First-principles data

When Ge on N's site in wurtzite AlN (P63mc) (net spin 1 μB at charge +4 and 2 μB at charge +3) is calculated with HISS (remark: one charge is never the lowest (negative U); an unsure charge correction; such values missed their lab check), the vertical optical emission energy, conduction band to defect, charge +4 before capture is 3.39 eV, the vertical optical transition energy for electron ionization at q = +3 is 6.55 eV, the vertical emission energy for recombination of a valence band hole with the defect in charge state +3 is 0.07 eV and the vertical photoionisation energy for hole release from charge state +4 is 3.23 eV. When an In atom (bonded to 6 O at 1.99 to 2.52 Å) in amorphous InGaZnO4 (cooled at 3 K/ps) (defect-free, quenched sample 8) is calculated with r2SCAN (remark: such values missed their lab check, which had only other elements; a learned potential made the glass), the ¹¹⁵In NMR quadrupolar coupling parameter C_Q is -365 MHz and the quadrupole asymmetry parameter η is 0.31. We ran HSE06 ΔSCF on r²SCAN+rVV10 geometries on a Zr atom (in C4H13N2OZr; bonded to 2 N and O, and to 2 O of the surface) of the adsorbed product of the step O-Zr(NMe2)3* + H2O → O-Zr(NMe2)2(OH)* + HNMe2 (earlier: Zr(NMe2)4 binds at O-H and loses NMe2 as HNMe2) on OH-terminated m-ZrO2(-111) (4.5 bridging OH nm⁻²) (coverage 0.75 per nm²) (remark: its lab check passed, but had no case like this; the product may have lower forms; less sure for a transition metal in a compound) and found that its zirconium 3d5/2 core-electron binding energy shift (ΔCEBE) from the same level in the substrate is -0.56 eV. When the surface reaction Mo(acac)2(ads) + O(ads) → Mo(CH3C(O)CC(CH3)O)(acac)(ads) + OH(ads) on Mo(110) (acac: acetylacetonate) is calculated with rev-vdW-DF2 (remark: this method puts whole depositions too far uphill), the energy change of the surface reaction, each species adsorbed on its own is 0.52 eV. We ran HSE06-D3(BJ)//r²SCAN+rVV10 on gaseous AlF(NMe2)2 (remark: only r2SCAN+rVV10 has a lab check's verdict) and found that its energy change on forming the dimer from two monomers, per dimer is -2.65 eV. When interstitial carbon near the 4H-SiC(11-20)/SiO2 interface (0.8 Å into the amorphous SiO2 from interface 1, bonded to 1 C + 1 O at charge +2, bonded to 1 C + 1 O + 1 Si at charge 0) is calculated with HSE06 (remark: one site in one model; this method missed its lab check; includes rebonding), the mass-weighted structural difference between the equilibrium geometries in charge states +2 and 0 is 5.9 amu^½ Å. We ran ωB97X-D3(BJ) on gaseous AlH2(NH3)⁺ (singlet, cation of: amminedihydridoaluminium) and found that its aluminum–hydrogen distance (centre to ligand) is 1.554 Å, its internuclear separation R(Al–N) is 1.994 Å, its angle H-Al-H is 142 ° and its angle subtended at Al by H and N is 109 °. We ran HSE06 on substitutional copper on the hafnium site (Cu_{Hf}) in HfZrO4 (Pc) (net spin 2 μB at charge -1 and 1 μB at charge -2) (remark: the host also self-traps holes; such energies were too low in their lab check) and found that its vertical emission energy for recombination of a valence band hole with the defect in charge state -2 is 0.47 eV and its vertical photoionisation energy for hole release from charge state -1 is 2.42 eV. When a C atom (in C3H9GeO3; bonded to 3 H and O; one of 3 alike) of reacted Ge(OMe)4 (split into C3H9GeO3 (on Cu) and CH3O (on Cu)) on bare Cu(111) (coverage 1.14 per nm²) is calculated with r²SCAN+rVV10 (remark: other products may be lower), the shortest C-H bond distance is 1.09 Å, the largest bonded C–H distance is 1.10 Å, the d_C-O is 1.42 Å and the vertical offset Δz from the highest non-H atom of the pre-adsorption surface is 4.1 Å. When the reaction Ir(acac)(CO)2(g) + SiH2Cl2(g) → IrSi(s) + CH3C(O)CHCCH2(g) + 1/2 CO2(g) + 3/2 CO(g) + 2 HCl(g) + 1/2 H2O(g) (acac: acetylacetonate) is calculated with rev-vdW-DF2 (remark: this method missed its lab check, putting depositions too far uphill), the ΔE_elec of reaction is 2.72 eV, the reaction Gibbs energy at 200 °C with all gaseous species at partial pressures of 1 bar is 0.02 eV, the reaction Gibbs energy at 300 °C with all gaseous species at partial pressures of 1 bar is -0.49 eV and the reaction Gibbs energy at 400 °C with all gaseous species at partial pressures of 1 bar is -1.00 eV. When wurtzite AlN containing 41.7 at.% scandium relative to total cations ((0001) film at 0% biaxial strain, one quasi-random Al28Sc20N48 cell, uniform polarization reversal through the layered hexagonal structure) is calculated with LDA (remark: not checked against measurements), the polarization switching barrier is 100.6 meV per formula unit and the ΔE between final and initial polarization states, E_final − E_initial, with dopants kept on their original sites is -2.4 meV per formula unit. When the gas-phase dissociation SnH2Br2 → SnH2Br + Br is calculated with r²SCAN-D4//ωB97X-D3(BJ) (remark: not checked against measurements), the bond dissociation energy (BDE) at 0 K is 3.29 eV. When the ionizing collision of an electron with a free SiHI molecule producing SiH + I⁺ + 2e is calculated with CCSD(T)//ωB97X-D3(BJ) (remark: not checked against measurements), the Eth (thermochemical, 0 K) is 13.20 eV. When the gas-phase reaction Si(NMe2)3(NiPr2) → Si(NHiPr)(NMe2)3 + propene is calculated with ωB97M(2)//PBE0-D3(BJ) (remark: not checked against measurements), the enthalpy of activation at 298 K (one step) is 291.9 kJ mol⁻¹. When the band of the N-H stretch of weakly hydrogen-bonded NH bonded to two Si (one mode per cell) at the reacting site after the step N-H* + Si(nPr)Cl3 → N-Si(nPr)Cl2* + HCl on β-Si3N4(0001) functionalized with NH2 at 6.0/nm² and NH at 6.0/nm² (1.5 nm² cell) is calculated with PBEsol (remark: not checked against measurements; the product may have lower forms; rough, from few k-points), the integrated IR absorption intensity per cell, summed over both in-plane polarisations is 150 km/mol. When an In atom (neighbours O at 2.06, 2.08, 2.11 and 2.22 Å; H at 2.09 Å; nearest metal Zn at 3.06 Å; 2.09 Å from the defect) at interstitial H (charge 0; as H on metal; nearest metals Zn at 1.8 Å, Zn at 1.8 Å, In at 2.1 Å, Zn at 2.9 Å and In at 3.5 Å) in amorphous In-Ga-Zn-O (In:Ga:Zn = 5:1:6) is calculated with r2SCAN (remark: a learned potential made the glass; the structure isn't a minimum in HSE06; this method's Ga and In couplings were 30 to 70% too small in two measured radicals; the isotropic part lacks core polarization; this form is never the stable one in HSE06), the ¹¹⁵In hyperfine tensor average (Axx + Ayy + Azz)/3 is -110 MHz, the ¹¹⁵In A-tensor principal value (smallest by absolute value) is -97.0 MHz, the principal ¹¹⁵In hyperfine coupling constant of intermediate magnitude is -115 MHz and the ¹¹⁵In A-tensor principal value (largest by absolute value) is -119 MHz.